Calculated properties

formula, space group, functional, average distance between Pd and its 3 nearest neighbours [angstrom], average distance between Pt and its 3 nearest neighbours [angstrom]
La2PdPtSi2, Pc, DFT-r2SCAN, 2.475, 2.435